1. a-GaZnO (Ga:Zn = 5:1), Ga atom (bonded to 5 O at 1.87 to 2.16 Å), sample 4, generated by quenching, no defect introduced: r²SCAN (remark: such values missed their lab check; a learned potential made the glass) nuclear quadrupole coupling constant C_Q of ⁷¹Ga -17.1 MHz, asymmetry ηQ of the quadrupole coupling tensor 0.68